DFT results

Co2PtCu4Al3 (space group P3m1), neutral Cu-on-Co antisite (11-fold site), 30-atom cell, from the pure elements / TM (remark: doubtful: it includes the strain energy of another functional's geometry) / defect formation energy -0.57 eV
W$_{2}$PtAl$_{3}$ intermetallic (space group R$\bar{3}$m, No. 166) / HSE / volume 14.6 Å³/atom
LuPb2 (space group I4/mmm), (101) surface, 14.5 Å film / GGA-PBEsol / density of states within about 0.2 eV of the Fermi level 0.803 states/eV per atom
C2 Ge3 La2 Si1 Ta4 (space group I4mm, No. 107) / GGA-PBEsol / density of states within about 0.4 eV of the Fermi level 0.538 states/eV per atom / energy of mixing from LaTa2Si2C and LaTa2Ge2C in the P4/mmm structure -0.723 meV/atom
Co$_{3}$Ga$_{4}$ intermetallic (space group R$\bar{3}$m, No. 166), Ir atom occupying a Co lattice site (IrCo) (11-fold site), 1 in 12 / HSE / density of states within about 0.4 eV of the Fermi level 0.445 states/eV per atom
NaCrSe2 (space group P-3m1), neutral Se vacancy, 36-atom cell / HSE06+SOC / net spin moment of the cell 29 μB / largest spin moment on one atom 3.571 μB / largest orbital moment on one atom, in size 0.046 μB
CaLa$_{2}$Ru intermetallic (space group C2/m, No. 12), (100) surface plane, 18.8 Å film / HSE / density of states within about 0.2 eV of the Fermi level 0.544 states/eV per atom
CoCuSn$_{4}$ intermetallic (space group R$\bar{3}$m, No. 166) / LDA / density of states within about 0.2 eV of the Fermi level 0.438 states/eV per atom